Simulation summary

Crystal; System; Method; Remark; log₁₀ of the uptake selectivity ratio, oxidized Cu over SiO₂, at 250 °C; log₁₀ of the uptake selectivity ratio, oxidized Cu over SiO₂, at 400 °C; log₁₀ of the uptake selectivity ratio, oxidized Cu over SiO₂, at 550 °C
Cu2O(100) with 5.6 bridging OH per nm² (a model of copper's native oxide) versus amorphous SiO2 with 4.1 OH per nm²; "initial uptake of MoCl5 after the inhibitor trimethoxy(propyl)silane (100 Pa; a full layer wherever it stays), precursor at 10 Pa"; transition-state theory on r2SCAN+rVV10 (no better than guessing on published processes); "this method missed its lab check on sticking probabilities; first steps on ideal surfaces, not a film's selectivity; one patch of a glass that a learned potential made; the slab has a lower form; this approach missed its lab check on selectivity; uptake on SiO2 may be too low; uptake on oxidised Cu may be too high"; 1.0; 1.8; 2.2